## InGaSb2 (P3m1), (11-20) surface, 8.9 Å film
PBE+D3(BJ) results
E_vac − E_CBM: 3.8 eV

## ordered Mg0.5Zn0.5O(10-10) (R-3m), d_slab = 5.3 Å
PBE results
mean distance to the closest neighbouring atom: 1.930 Å
slab thickness d between the centres of the outermost atoms: 5.820 Å
closest atom–atom distance: 1.772 Å